PBEsol run on Zn₃Cd₃S₄Se₂ (space group P4̄m2), neutral Cd(Zn) center (next to 2 S and 2 Se), 24-atom supercell, elemental reference states finished: formation energy = 0.32 eV